DFT results

AlF2 adsorbed on the Al-terminated Al3Ti(110) surface was studied in rev-vdW-DF2, where its shortest bond from adsorbate Al to surface Ti equals 2.63 Å, its shortest bond from adsorbate Al to surface Al equals 2.77 Å, its shortest bond from adsorbate F to surface Al equals 1.91 Å and its longest Al-F bond length within the adsorbate equals 1.84 Å. AlH3I/γ-TiAl(110) (Al-terminated) was studied in rev-vdW-DF2 (remark: a bond is so stretched that an adsorbate may be little more than its pieces), where its shortest bond from adsorbate Al to surface Ti equals 2.74 Å, its shortest bond from adsorbate Al to surface Al equals 2.77 Å, its shortest bond from adsorbate H to surface Al equals 1.77 Å, its shortest bond from adsorbate H to surface Ti equals 1.85 Å, its Al-H bond length within the adsorbate equals 1.78 Å and its Al-I bond length within the adsorbate equals 2.54 Å.